Computed values

Task: estimate the r2SCAN+rVV10 result for the reaction TiI4 → TiI3* + I* at a full inhibitor layer of aniline (bound by aniline → C6H6N* + ½ H2; 1.9 per nm²), less one molecule per cell, on clean Ru(0001) (slab cell with a surface area of 1.57 nm²) (remark: an unconfirmed saddle; other bonds change too).
Answer: interatomic distance between the reacting titanium and iodine atoms at the transition state 4.41 Å and interatomic distance between the reacting iodine and ruthenium atoms at the transition state 2.72 Å

Task: estimate the r2SCAN+rVV10 result for the reaction TiI4 → TiI3* + I* at a full inhibitor layer of aniline (bound by aniline → C6H6N* + ½ H2; 4.5 per nm²), less one molecule per cell, on clean TiN(100) (slab cell with a surface area of 1.78 nm²).
Answer: d_short(Ti-I) of the reacting pairs at the TS 2.81 Å and longer reacting Ti-I distance at the transition state 3.62 Å